Simulation summary

With r2SCAN, we obtain for LaCuN in P4/nmm a calculated density of 7.050 g cm⁻³, an average nearest-neighbor distance ⟨d_NN⟩ of 2.163 angstrom, a unit-cell parameter a of 3.670 angstrom, a lattice constant c of 7.569 angstrom and a d_avg (Cu site to first-shell neighbours) of 2.016 angstrom.
With r2SCAN, we obtain for Ta2MoN3 in R32 a calculated density of 13.12 g cm⁻³, an average nearest-neighbor distance ⟨d_NN⟩ of 2.201 angstrom, a unit-cell parameter a of 5.058 angstrom, a lattice constant c of 8.567 angstrom, an average nearest-neighbor distance around Mo (CN = 6) of 2.218 angstrom and an average nearest-neighbor distance around Ta (CN = 6) of 2.205 angstrom.